Computed values

When W solute at the Σ7(21$\bar{3}$0)[0001] STGB in hcp Ru (substituting for Ru 1.1 Å from the boundary plane, one solute atom per 0.61 nm²) is calculated with r²SCAN (remark: this method missed its lab check), the impurity segregation energy with respect to the substitutional position in bulk Ru (negative = attractive) is -0.18 eV.